We ran r2SCAN+SOC on trigonal AsTeAt (P3m1, no. 156) and found that its spin-orbit-induced spin splitting in the valence band is 130 meV, its spin-splitting energy ΔE (CB) is 400 meV and its linear spin-splitting coefficient of the conduction band is 4.0 eV Å.